compound, case, method, remark, result
free-standing (101) slab of polar orthorhombic (Pca21) Hf0.5Zr0.5O2 with 16 cation layers, "P ∥ c, alternating Hf/Zr planes, unpassivated", r2SCAN+rVV10, this method missed its lab check; it may have no barrier to the lower form; only metastable, change from the bulk in the spacing between cation layers 7 and 8 (counted from the polarization's positive face) 1.1 %; change from the bulk in the spacing between cation layers 8 and 9 (counted from the polarization's positive face) 1.1 %; change from the bulk in the spacing between cation layers 9 and 10 (counted from the polarization's positive face) 1.0 %; change from the bulk in the spacing between cation layers 10 and 11 (counted from the polarization's positive face) 1.3 %; change from the bulk in the spacing between cation layers 11 and 12 (counted from the polarization's positive face) 1.3 %; change from the bulk in the spacing between cation layers 12 and 13 (counted from the polarization's positive face) 0.4 %
free-standing (011) slab of polar orthorhombic (Pca21) ZrO2 with 8 cation layers, "polar axis ∥ c, biaxial strain ε = +3%, 1 × (OH⁻ on the +P face, H⁺ on the −P face) added per 40 Å² surface cell", r2SCAN+rVV10, not checked against measurements, change from the bulk in the spacing between cation layers 7 and 8 (counted from the polarization's positive face) -13.9 %
free-standing (011) slab of polar orthorhombic (Pca21) HfO2 with 8 cation layers, "bare slab, polar direction along c, face labels follow the polarization of the bulk-truncated structure", r2SCAN+rVV10, "this method missed its lab check; the film left that phase as it relaxed, and what it became depends on the search", change from the bulk in the spacing between cation layers 7 and 8 (counted from the polarization's positive face) -36.7 %